Computed values

Q: What does MS2 give for orthorhombic W2MoO9 (No. 65) (remark: doubtful)?
A: The CBM effective mass is 0.24 m_e.

Task: estimate the LDA result for orthorhombic ordered Ga0.2Al0.8N (No. 44) (remark: doubtful).
Answer: CBM effective mass 0.37 m_e

Q: What does PBE give for tetragonal LiCuO (No. 139) ([110], [001] shear strain component = +2.25%) (remark: doubtful)?
A: The CBM effective mass is 0.68 m_e.

Task: estimate the LDA result for Ruddlesden–Popper Ba3Sn2O7.
Answer: CBM effective mass 0.36 m_e

Task: estimate the RPBE result for tetragonal HfGeO4 (No. 88) (ε_[100] = -1%, uniaxial) (remark: doubtful).
Answer: CBM effective mass 0.71 m_e

Task: estimate the PBEsol result for orthorhombic ordered Sn0.5Ge0.5N (No. 46) ((001) in-plane biaxial strain of +0.5%).
Answer: CBM effective mass 0.26 m_e

Q: What does rev-vdW-DF2 give for orthorhombic Bi2Se3 (No. 62)?
A: The CBM effective mass is 0.26 m_e.
Measurements on Bi2Se3 (R-3m) find an electron mass of 0.155 m_e.

Q: What does r2SCAN give for orthorhombic Hf2ZrGeO8 (No. 21) (remark: doubtful)?
A: The CBM effective mass is 3.58 m_e.

Task: estimate the revPBE result for trigonal LaYAl2O6 (No. 164).
Answer: CBM effective mass 0.41 m_e

Task: estimate the PBE result for orthorhombic LiAgSiO3 (No. 25).
Answer: CBM effective mass 0.48 m_e

Q: What does r2SCAN give for orthorhombic Li2SO4 (No. 70)?
A: The CBM effective mass is 0.61 m_e.

Task: estimate the PBE result for monoclinic Hf3Si3N8 (No. 6).
Answer: CBM effective mass 0.53 m_e

Q: What does PBEsol give for fluorite-type BaCl2 (uniaxial [001] strain of +1.5%, laterally clamped) (remark: doubtful)?
A: The CBM effective mass is 0.40 m_e.

Task: estimate the PBEsol result for orthorhombic BaH2.
Answer: CBM effective mass 0.58 m_e

Q: What does r2SCAN+D3(BJ) give for HgZnSe2 (P3m1)?
A: The CBM effective mass is 0.05 m_e.

Task: estimate the WC result for cubic PbZrO3 (No. 221) (at a pressure of 5 GPa).
Answer: CBM effective mass 0.26 m_e

Task: estimate the r2SCAN result for rhombohedral Pb2HfTiO6 (No. 160).
Answer: CBM effective mass 1.23 m_e

Task: estimate the PBEsol result for rhombohedral ZnTlGaO4 (No. 160) (remark: doubtful: the gap is so narrow that the bands may be inverted).
Answer: CBM effective mass 0.10 m_e

Task: estimate the PBE result for wurtzite CdTe (No. 186) ((0001) in-plane biaxial strain of +2%).
Answer: CBM effective mass 0.05 m_e
Experiment gives unstrained CdTe (zincblende, F-43m) an electron mass of 0.1 m_e.

Q: What does PBEsol give for monoclinic SnSi2O6 (No. 5) (ε_[001] = +2%, uniaxial)?
A: The CBM effective mass is 0.57 m_e.

Task: estimate the PBEsol result for InAl4N5 (R-3m) (-0.75% biaxial strain in the (0001) plane).
Answer: CBM effective mass 0.50 m_e

Q: What does PBE+rVV10L give for hexagonal MoSSe (No. 187) ([11-20], [1-100] shear strain component = +4.5%)?
A: The CBM effective mass is 0.63 m_e.

Task: estimate the LDA result for monoclinic ordered Ge0.5Si0.5O2 (No. 5) (at a pressure of 12 GPa).
Answer: CBM effective mass 0.50 m_e

Task: estimate the PBE+D3(BJ) result for orthorhombic ZnIn2Se4 (No. 39).
Answer: CBM effective mass 0.10 m_e